AgMgInSe3 (Cm), holes by HSE06 with spin–orbit coupling -> 600 K Seebeck coefficient when doped to 1e+18 carriers per cubic centimeter 644 μV K⁻¹, 600 K Seebeck coefficient when doped to 1e+19 carriers per cubic centimeter 445 μV K⁻¹, 600 K Seebeck coefficient when doped to 1e+20 carriers per cubic centimeter 248 μV K⁻¹, 600 K Seebeck coefficient when doped to 1e+21 carriers per cubic centimeter 72 μV K⁻¹
orthorhombic strontium tin oxide (SrSnO<sub>3</sub>) (Imma), valence-band holes by HSE06 with spin–orbit coupling -> 600 K Seebeck coefficient when doped to 1e+18 carriers per cubic centimeter 778 μV K⁻¹, 600 K Seebeck coefficient when doped to 1e+19 carriers per cubic centimeter 580 μV K⁻¹, 600 K Seebeck coefficient when doped to 1e+20 carriers per cubic centimeter 382 μV K⁻¹, 600 K Seebeck coefficient when doped to 1e+21 carriers per cubic centimeter 188 μV K⁻¹